When rhombohedral SnHfO<sub>3</sub> (space group R3m) is calculated with r²SCAN+rVV10, the mean electron mass is 0.39 electron masses.

We ran HSE on trigonal RaCd<sub>2</sub>As<sub>2</sub> (space group P-3m1) and found that its calculated band gap is 0.65 eV.

We ran GGA-PBEsol on cubic Cs<sub>2</sub>SrCdCl<sub>6</sub> (space group Fm-3m) (+0.8% isotropic strain within the (110) plane) and found that its lowest optical phonon at the zone centre (negative if imaginary) is -35.64 cm⁻¹, its mean electronic relative permittivity is 2.963 and its long-wavelength refractive index (mean over directions) is 1.721.

We ran r²SCAN+SOC on rhombohedral YSc<sub>2</sub>AlN<sub>4</sub> (space group R-3m) (external pressure of 6 GPa) and found that its volume is 11.1 Å³ per atom.

We ran PET-OMat-S (machine-learned potential) on TaCo2P2 (space group P-3m1) and found that its elastic constant C44 is 104.5 GPa, its Poisson's ratio (Hill average) is 0.307, its longitudinal speed of sound in a polycrystal is 5.891 km/s, its transverse speed of sound in a polycrystal is 3.111 km/s and its elastic Debye temperature is 437.5 K.

We ran HSE06+D3(BJ) on monoclinic Cu<sub>2</sub>SbAsS<sub>8</sub> (space group C2) and found that its mean electron mass is 0.68 electron masses.

We ran GGA-PBEsol on tetragonal AgCu<sub>2</sub>SbTe<sub>4</sub> (space group I-42m) (+0.75% isotropic strain within the (110) plane) and found that its lowest optical phonon at the zone centre (negative if imaginary) is 40.01 cm⁻¹.

We ran HSE on triclinic Na<sub>2</sub>CdZn<sub>3</sub>AlGaO<sub>8</sub> (space group P1) and found that its volume is 12.8 Å³ per atom.

We ran GGA-PBEsol on monoclinic Na<sub>2</sub>LiAg<sub>2</sub>AuC<sub>6</sub> (space group C2) and found that its volume is 19.4 Å³ per atom.

We ran HSE on monoclinic CoC<sub>2</sub>N<sub>2</sub>SeS (space group Cm) and found that its net moment is 0.43 μB per atom.

We ran OFR2 on tetragonal Ti<sub>2</sub>AuH<sub>2</sub> (space group I4/mmm) and found that its volume is 10.8 Å³ per atom.

We ran SevenNet-l3i5 (machine-learned potential) on rhombohedral Al<sub>3</sub>Ga<sub>2</sub>N<sub>4</sub>As (space group R3m) (remark: doubtful: it relaxed to a cell whose proportions differ from the given one's by over 8%) and found that its volume is 12.5 Å³ per atom.